Computed values

C9H15NO [P2_1]
functional: r²SCAN+rVV10
Vzz at the O nucleus: -13.6 ×10²¹ V/m²
asymmetry parameter of the electric field gradient at O: 0.41
absolute value of eQV_zz/h at the oxygen nucleus: 8.43 MHz
highest nuclear quadrupole resonance frequency of oxygen: 2.45 MHz
Vzz at the N nucleus: -6.85 ×10²¹ V/m²
asymmetry parameter of the electric field gradient at N: 0.27

Ca2Rh4ZnGe3 [P-4m2]
functional: r²SCAN
Vzz at the Ca nucleus: 0.58 ×10²¹ V/m²
asymmetry parameter of the electric field gradient at Ca: 0.19
absolute value of eQV_zz/h at the calcium nucleus: 0.570 MHz
highest nuclear quadrupole resonance frequency of calcium: 0.122 MHz
Vzz at the Zn nucleus: 1.03 ×10²¹ V/m²
asymmetry parameter of the electric field gradient at Zn: 0.00

CsTl2ZnBr5 [I4/mcm]
functional: r²SCAN+rVV10
Vzz at the Cs nucleus: -2.06 ×10²¹ V/m²
asymmetry parameter of the electric field gradient at Cs: 0.00
absolute value of eQV_zz/h at the cesium nucleus: 0.171 MHz
highest nuclear quadrupole resonance frequency of cesium: 0.037 MHz
Vzz at the Tl nucleus: -8.33 ×10²¹ V/m²
asymmetry parameter of the electric field gradient at Tl: 0.33

ZrCu6Si2 [P4/mmm]
functional: r²SCAN
Vzz at the Zr nucleus: 2.36 ×10²¹ V/m²
asymmetry parameter of the electric field gradient at Zr: 0.00
absolute value of eQV_zz/h at the zirconium nucleus: 10.1 MHz
highest nuclear quadrupole resonance frequency of zirconium: 3.02 MHz
Vzz at the Si nucleus: 1.66 ×10²¹ V/m²
asymmetry parameter of the electric field gradient at Si: 0.00

GdHIF [R-3m]
functional: r²SCAN+rVV10
Vzz at the Gd nucleus: 2.55 ×10²¹ V/m²
asymmetry parameter of the electric field gradient at Gd: 0.01
absolute value of eQV_zz/h at the gadolinium nucleus: 78.2 MHz
highest nuclear quadrupole resonance frequency of gadolinium: 39.1 MHz
Vzz at the H nucleus: -0.45 ×10²¹ V/m²
asymmetry parameter of the electric field gradient at H: 0.00

RhGa6 [C2/c]
functional: r²SCAN
Vzz at the Rh nucleus: -2.14 ×10²¹ V/m²
asymmetry parameter of the electric field gradient at Rh: 0.79

SrSc4Cu5 [P4/mmm]
functional: r²SCAN
Vzz at the Sr nucleus: -10.3 ×10²¹ V/m²
asymmetry parameter of the electric field gradient at Sr: 0.00
absolute value of eQV_zz/h at the strontium nucleus: 76.1 MHz
highest nuclear quadrupole resonance frequency of strontium: 12.7 MHz

Ba2PdSn [R3m]
functional: r²SCAN+rVV10
Vzz at the Pd nucleus: 10.8 ×10²¹ V/m²
asymmetry parameter of the electric field gradient at Pd: 0.00
absolute value of eQV_zz/h at the palladium nucleus: 173 MHz
highest nuclear quadrupole resonance frequency of palladium: 51.8 MHz
Vzz at the Sn nucleus: -1.93 ×10²¹ V/m²
asymmetry parameter of the electric field gradient at Sn: 0.00

FrRbSnO3 [C2/c]
functional: r²SCAN
Vzz at the Fr nucleus: -24.2 ×10²¹ V/m²
asymmetry parameter of the electric field gradient at Fr: 0.80
Vzz at the Rb nucleus: 5.32 ×10²¹ V/m²
asymmetry parameter of the electric field gradient at Rb: 0.92
absolute value of eQV_zz/h at the rubidium nucleus: 17.2 MHz
highest nuclear quadrupole resonance frequency of rubidium: 9.71 MHz

Nb2BeB [Amm2]
functional: r²SCAN
Vzz at the Be nucleus: 0.09 ×10²¹ V/m²
asymmetry parameter of the electric field gradient at Be: 0.84
absolute value of eQV_zz/h at the beryllium nucleus: 0.110 MHz
highest nuclear quadrupole resonance frequency of beryllium: 0.061 MHz
Vzz at the B nucleus: -0.03 ×10²¹ V/m²

Ca2Pd4Sn3Bi [P-4m2]
functional: r²SCAN
Vzz at the Ca nucleus: 0.47 ×10²¹ V/m²
asymmetry parameter of the electric field gradient at Ca: 0.82
absolute value of eQV_zz/h at the calcium nucleus: 0.466 MHz
highest nuclear quadrupole resonance frequency of calcium: 0.093 MHz
Vzz at the Bi nucleus: -37.5 ×10²¹ V/m²
asymmetry parameter of the electric field gradient at Bi: 0.00

ZrFe5B2 [Immm]
functional: r²SCAN
Vzz at the Zr nucleus: -2.22 ×10²¹ V/m²
asymmetry parameter of the electric field gradient at Zr: 0.81
absolute value of eQV_zz/h at the zirconium nucleus: 9.46 MHz
highest nuclear quadrupole resonance frequency of zirconium: 2.58 MHz
Vzz at the B nucleus: 0.34 ×10²¹ V/m²
asymmetry parameter of the electric field gradient at B: 0.81

Cs2NaSb [P6_3/mmc]
functional: r²SCAN+rVV10
Vzz at the Cs nucleus: -2.44 ×10²¹ V/m²
asymmetry parameter of the electric field gradient at Cs: 0.00
absolute value of eQV_zz/h at the cesium nucleus: 0.203 MHz
highest nuclear quadrupole resonance frequency of cesium: 0.043 MHz
Vzz at the Na nucleus: 1.73 ×10²¹ V/m²
asymmetry parameter of the electric field gradient at Na: 0.00

V4GaC2As [P-6m2]
functional: r²SCAN
Vzz at the Ga nucleus: -12.8 ×10²¹ V/m²
asymmetry parameter of the electric field gradient at Ga: 0.00
absolute value of eQV_zz/h at the gallium nucleus: 53.1 MHz
highest nuclear quadrupole resonance frequency of gallium: 26.6 MHz
Vzz at the C nucleus: 0.17 ×10²¹ V/m²
asymmetry parameter of the electric field gradient at C: 0.00

K2TlTeS [P21/m]
functional: r²SCAN+rVV10
Vzz at the Tl nucleus: -31.8 ×10²¹ V/m²
asymmetry parameter of the electric field gradient at Tl: 0.84
Vzz at the Te nucleus: 43.0 ×10²¹ V/m²
asymmetry parameter of the electric field gradient at Te: 0.52
Vzz at the S nucleus: 10.6 ×10²¹ V/m²
asymmetry parameter of the electric field gradient at S: 0.13

CsYCdS3 [Cmcm]
functional: r²SCAN+rVV10
Vzz at the Cd nucleus: -8.89 ×10²¹ V/m²
asymmetry parameter of the electric field gradient at Cd: 0.10

AgIn2Al [R3m]
functional: r²SCAN
Vzz at the Ag nucleus: -5.46 ×10²¹ V/m²
asymmetry parameter of the electric field gradient at Ag: 0.00
Vzz at the Al nucleus: -1.63 ×10²¹ V/m²
asymmetry parameter of the electric field gradient at Al: 0.00
absolute value of eQV_zz/h at the aluminum nucleus: 5.78 MHz
highest nuclear quadrupole resonance frequency of aluminum: 1.73 MHz

Y3AgS [Pnma]
functional: r²SCAN+rVV10
Vzz at the Ag nucleus: -7.90 ×10²¹ V/m²
asymmetry parameter of the electric field gradient at Ag: 0.74
Vzz at the S nucleus: -0.68 ×10²¹ V/m²
asymmetry parameter of the electric field gradient at S: 0.70
absolute value of eQV_zz/h at the sulfur nucleus: 1.15 MHz
highest nuclear quadrupole resonance frequency of sulfur: 0.617 MHz

La2Pt6CuB [R-3m]
functional: r²SCAN
Vzz at the La nucleus: 3.69 ×10²¹ V/m²
asymmetry parameter of the electric field gradient at La: 0.00
absolute value of eQV_zz/h at the lanthanum nucleus: 18.4 MHz
highest nuclear quadrupole resonance frequency of lanthanum: 3.94 MHz
Vzz at the Cu nucleus: -6.48 ×10²¹ V/m²
asymmetry parameter of the electric field gradient at Cu: 0.00

KAuSn3 [I4mm]
functional: r²SCAN
Vzz at the K nucleus: 0.72 ×10²¹ V/m²
asymmetry parameter of the electric field gradient at K: 0.00
absolute value of eQV_zz/h at the potassium nucleus: 1.05 MHz
highest nuclear quadrupole resonance frequency of potassium: 0.526 MHz

VAsO4 [P2_1/c]
functional: r²SCAN
Vzz at the V nucleus: -5.97 ×10²¹ V/m²
asymmetry parameter of the electric field gradient at V: 0.18
absolute value of eQV_zz/h at the vanadium nucleus: 7.50 MHz
highest nuclear quadrupole resonance frequency of vanadium: 1.60 MHz
Vzz at the As nucleus: -8.60 ×10²¹ V/m²
asymmetry parameter of the electric field gradient at As: 0.81

WFeB3 [Cmcm]
functional: r²SCAN
Vzz at the W nucleus: 10.5 ×10²¹ V/m²
asymmetry parameter of the electric field gradient at W: 0.50
Vzz at the Fe nucleus: -5.19 ×10²¹ V/m²
asymmetry parameter of the electric field gradient at Fe: 0.47

YMg2Ag [Cmcm]
functional: r²SCAN
Vzz at the Y nucleus: 3.86 ×10²¹ V/m²
asymmetry parameter of the electric field gradient at Y: 0.32
Vzz at the Mg nucleus: -0.67 ×10²¹ V/m²
asymmetry parameter of the electric field gradient at Mg: 0.61
absolute value of eQV_zz/h at the magnesium nucleus: 3.23 MHz
highest nuclear quadrupole resonance frequency of magnesium: 0.911 MHz

Ho2Fe2O7 [Fd-3m]
functional: r²SCAN+U
Vzz at the Fe nucleus: 2.80 ×10²¹ V/m²
asymmetry parameter of the electric field gradient at Fe: 0.00

PdZnInGa [I4mm]
functional: r²SCAN
Vzz at the Pd nucleus: 2.40 ×10²¹ V/m²
asymmetry parameter of the electric field gradient at Pd: 0.00
absolute value of eQV_zz/h at the palladium nucleus: 38.3 MHz
highest nuclear quadrupole resonance frequency of palladium: 11.5 MHz
Vzz at the Zn nucleus: -0.10 ×10²¹ V/m²
asymmetry parameter of the electric field gradient at Zn: 0.09

RbNiTc2O8 [C2/m]
functional: r²SCAN+U
Vzz at the Rb nucleus: -5.67 ×10²¹ V/m²
asymmetry parameter of the electric field gradient at Rb: 0.01
absolute value of eQV_zz/h at the rubidium nucleus: 18.3 MHz
highest nuclear quadrupole resonance frequency of rubidium: 9.16 MHz
Vzz at the Ni nucleus: -1.26 ×10²¹ V/m²
asymmetry parameter of the electric field gradient at Ni: 0.39

Y8As3TeSe4 [R-3m]
functional: r²SCAN+rVV10
Vzz at the As nucleus: 0.84 ×10²¹ V/m²
asymmetry parameter of the electric field gradient at As: 0.80
absolute value of eQV_zz/h at the arsenic nucleus: 6.30 MHz
highest nuclear quadrupole resonance frequency of arsenic: 3.47 MHz
Vzz at the Te nucleus: 1.28 ×10²¹ V/m²
asymmetry parameter of the electric field gradient at Te: 0.00

La2AsBr2 [P-3m1]
functional: r²SCAN+rVV10
Vzz at the La nucleus: 0.65 ×10²¹ V/m²
asymmetry parameter of the electric field gradient at La: 0.00
absolute value of eQV_zz/h at the lanthanum nucleus: 3.23 MHz
highest nuclear quadrupole resonance frequency of lanthanum: 0.693 MHz
Vzz at the As nucleus: 0.90 ×10²¹ V/m²
asymmetry parameter of the electric field gradient at As: 0.00

FeAl3Si2 [Pbcn]
functional: r²SCAN
Vzz at the Fe nucleus: 0.97 ×10²¹ V/m²
asymmetry parameter of the electric field gradient at Fe: 0.50
Vzz at the Si nucleus: 2.79 ×10²¹ V/m²
asymmetry parameter of the electric field gradient at Si: 0.22

Co(C4H6N8)(N3)2 [P-1]
functional: r²SCAN+rVV10
Vzz at the Co nucleus: -12.7 ×10²¹ V/m²
asymmetry parameter of the electric field gradient at Co: 0.51
absolute value of eQV_zz/h at the cobalt nucleus: 129 MHz
highest nuclear quadrupole resonance frequency of cobalt: 26.9 MHz

Sr4CdF10 [I4/m]
functional: r²SCAN
Vzz at the Sr nucleus: 1.08 ×10²¹ V/m²
asymmetry parameter of the electric field gradient at Sr: 0.79
absolute value of eQV_zz/h at the strontium nucleus: 7.97 MHz
highest nuclear quadrupole resonance frequency of strontium: 1.26 MHz
Vzz at the Cd nucleus: 0.064 ×10²¹ V/m²
asymmetry parameter of the electric field gradient at Cd: 0.00

Y2Ag3MgSe6 [C2/m]
functional: r²SCAN
Vzz at the Y nucleus: 2.25 ×10²¹ V/m²
asymmetry parameter of the electric field gradient at Y: 0.27
Vzz at the Mg nucleus: -1.26 ×10²¹ V/m²
asymmetry parameter of the electric field gradient at Mg: 0.19
absolute value of eQV_zz/h at the magnesium nucleus: 6.04 MHz
highest nuclear quadrupole resonance frequency of magnesium: 1.80 MHz